Q: What does r2SCAN meta-GGA give for a (110) slab of monoclinic AgZrO(AsO4) (space group C2/c, #15) (top layer Ag (out of AgAs), then O, As (out of AgAs) and O)?
A: The surface energy is 0.86 J m-2.

Q: What does r2SCAN meta-GGA give for a (001) slab of orthorhombic TaW3 (space group Immm, #71) (top layer 2 W, then TaW and, on the other side, top layer TaW, then 2 W)?
A: The average surface energy is 3.37 J m-2 and the mean direction-averaged surface stress (tensile positive) is 4.6 N/m.

Task: estimate the r2SCAN+rVV10 with HSE06 band edges result for Cd vacancy in HgCd2Se3 (space group Cc) (site 4a at 0.0 0.25 0.5, in the growth that favours it most) (remark: further charges may be stable).
Answer: formation energy with the Fermi level at midgap 1.71 eV

Task: estimate the r2SCAN meta-GGA result for a (101) slab of zavaritskite (bismuth oxyfluoride) (top layer F, then O, from the bulk band edges).
Answer: electron affinity 3.23 eV

Q: What does r2SCAN meta-GGA give for Ge on Si's site next to interstitial Cu in diamond cubic Si (space group Fd-3m)?
A: The (+/0) level relative to the valence band maximum is 0.67 eV.

Task: estimate the r2SCAN with HSE06 band edges result for interstitial N in Sr2VN3 (space group C2/c) (remark: further charges may be stable).
Answer: number of unpaired electrons in the +3 charge state 0.00, number of unpaired electrons in the +1 charge state 0.00, number of unpaired electrons in the 0 charge state 1 and number of unpaired electrons in the -1 charge state 0.00

Task: estimate the r2SCAN meta-GGA result for the (100) surface of FeAsS (space group P21/c) (ending in As over Fe, from the bulk band edges).
Answer: IP 5.17 eV

Task: estimate the r2SCAN+rVV10 with HSE06 band edges result for an indium atom occupying a cadmium lattice site in orthorhombic Cd3SeS2 (space group Fdd2, #43) (16b lattice site, (x, y, z) = (0.01, 0.08, 0.5), growth limit where this defect forms most easily).
Answer: formation energy E_f of the defect with charge +1 for a Fermi level at the top of the valence band -1.50 eV and formation energy E_f of the defect with charge 0 for a Fermi level at the top of the valence band 0.37 eV

Task: estimate the r2SCAN with HSE06 band edges result for a nitrogen atom occupying an oxygen lattice site in tetragonal SnGeO4 (space group I41md, #109) (site 8b, x/a = 0, y/b = 0.19, z/c = 0.73).
Answer: ZPL for capture of a valence-band hole (initial charge state -1) 2.28 eV, relaxation energy for hole capture in charge state -1 1.05 eV, mean phonon energy E_ph for capture of a hole by the -1 charge state 58 meV, S (Huang–Rhys, lower bound) for h⁺ capture at q = -1 18.2, classical barrier ΔE_b for non-radiative hole capture in the -1 charge state 0.36 eV and emission peak energy for radiative hole capture in charge state -1 1.24 eV

Q: What does r2SCAN+rVV10 with HSE06 band edges give for Se on Zn's site in MgZnSe2 (space group P-4m2)?
A: The ZPL for capture of a valence-band hole (initial charge state -1) is 1.90 eV, the relaxation energy for hole capture in charge state -1 is 1.23 eV, the mean phonon energy E_ph for capture of a hole by the -1 charge state is 9 meV, the S (Huang–Rhys, lower bound) for h⁺ capture at q = -1 is 131.9, the classical barrier ΔE_b for non-radiative hole capture in the -1 charge state is 0.09 eV and the emission peak energy for radiative hole capture in charge state -1 is 0.67 eV.

Task: estimate the r2SCAN with HSE06 band edges result for a hydrogen interstitial in monoclinic Cu2GaAlSe2S2 (space group C2, #5) (Δμ at the growth limit of lowest defect ΔH_f).
Answer: formation energy with the Fermi level at midgap 2.00 eV

Q: What does r2SCAN+rVV10 give for a (001) slab of triclinic C12H10Cl3N2Sb (space group P-1, #2) (top layer Cl, then 5 H)?
A: The surface energy is 0.15 J m-2.